dissociative electron ionisation of isolated Mg(CF3)2 (products: Mg(CF3), CF3⁺, 2 e⁻)
functional: ωB97M-V//ωB97X-D3(BJ)
remark: not checked against measurements
thermochemical threshold energy at 0 K: 11.78 eV